Calculated properties

MgGaN (P4/nmm); SevenNet-l3i5 (machine-learned potential); volume: 13.2 Å³ per atom
Al3Co (Pm-3m), (111) surface, 8.6 Å film; DFT (PBE) (remark: doubtful: it includes the strain energy of another functional's geometry); surface energy: 0.72 J/m²
cadmium (101) surface (I4/mmm), 13.9 Å slab; r2SCAN+rVV10 (remark: doubtful: it includes the strain energy of another functional's geometry); surface energy: 0.93 J/m²; vs lab value: Cd (phase not stated): mean surface energy 0.675 J/m² (563 to 573 K)
Si8Ge7Sn (Cm), neutral Sn-on-Si antisite (site 5 of 8), 48-atom cell; hybrid DFT (HSE06); calculated widest gap near the Fermi level: 0.742 eV; calculated gap between filled and empty levels: 0.742 eV
TaSSe (R3m), sheet, 4 layers; PBE+D3(BJ) (remark: doubtful); work function: 5.75 eV
TaMoS4 (Cm), sheet, 1 layer; optB88-vdW; formation energy: -1.10 eV per atom
HfPtS4 (P2/m), 2D form, 3-layer; PBE+D3(BJ) (remark: doubtful: the cells may differ in a second way, such as a distortion that only some of them made, so their differences needn't come from the stated change); electron affinity: 5.18 eV
LiAgO (I4/mmm); hybrid DFT (HSE06); calculated band gap: 2.34 eV
Zr3TiSe8 (Pmm2); PET-OMAD-S+D3(BJ) (machine-learned potential); volume: 22.6 Å³ per atom
Mg2Ir5NiB2 (P4/mbm); DFT (LDA); density of states within about 0.4 eV of the Fermi level: 0.625 states/eV per atom
Li2GeTeO6 (R3), neutral Te vacancy, 40-atom cell, from the pure elements; PET-OMat-S+D3(BJ) (machine-learned potential); formation energy: 12.15 eV
Ti2NP (R-3m), (11-20) surface, 4.8 Å film; DFT (LDA); density of states within about 0.2 eV of the Fermi level: 0.531 states/eV per atom
HfTi2Si3C6 (Cm); PET-MAD-S 1.6+D3(BJ) (machine-learned potential); bulk modulus: 188 GPa
aluminum nitride (11-20) surface, 9.4 Å slab; DFT (PBEsol); electron affinity: 2.95 eV; vs lab value: AlN (P63mc): electron affinity 1.9 eV
Ta2AgCu3 (P3m1), W dopant on a Ta site (next to 3 Ag, 3 Cu and 6 Ta), doped with 25% tungsten; DFT (r2SCAN); lattice constant a: 2.757 Å; lattice constant c: 13.52 Å; mean distance from the doped site to its 12 nearest neighbours: 2.797 Å; change in volume per atom: -1.554 %
lacunar spinel Mo4GaS8 (001) surface (F-43m), 4.8 Å slab; MACE-MPA-0 (machine-learned potential); surface energy: 0.53 J/m²
Ti2SnN3Br (P4/mmm), neutral N vacancy (5-fold site), 28-atom cell; DFT (PBE); density of states within about 0.4 eV of the Fermi level: 0.455 states/eV per atom
InGaAlP3 (P3m1), Sc substituting for In, 1 in 4; B3LYP; calculated widest gap near the Fermi level: 2.705 eV; calculated gap between filled and empty levels: 2.705 eV
MnFeTa2O8 (Cm); LAK (remark: doubtful); density of states within about 0.4 eV of the Fermi level: 0.197 states/eV per atom; spin polarisation near the Fermi level: -10.76 %
TiMoN (100) surface (I-4m2), 8.5 Å slab; DFT (PBE); density of states within about 0.2 eV of the Fermi level: 0.753 states/eV per atom
HZO (P-4m2), neutral Zr vacancy, 24-atom supercell; PBE0@PBE; calculated widest gap near the Fermi level: 3.445 eV; calculated gap between filled and empty levels: 2.265 eV; net spin moment of the cell: 4 μB; largest spin moment on one atom: 0.416 μB
PdAuSn2 (10-10) surface (P-3m1), 7.3 Å slab; DFT (r2SCAN) (remark: doubtful: it includes the strain energy of another functional's geometry); surface energy: 0.78 J/m²
In3GaP4 (P-43m); PET-MAD-S 1.6+D3(BJ) (machine-learned potential); bulk modulus: 70 GPa
cadmium tin phosphide (11-20) surface (R3m), 6.3 Å slab; MACE-MPA-0 (machine-learned potential); surface energy: 0.46 J/m²